DFT results

tetragonal Sr2MoCrO6 in P4/mmm, #123, (001) plane strained biaxially by -1% by DFT-PBE (remark: not the ground state) => net spin moment 0.19 μB/atom
hexagonal LuLa6Ni3 in P6_3mc, #186 by DFT-PBE => net spin moment 0.00 μB/atom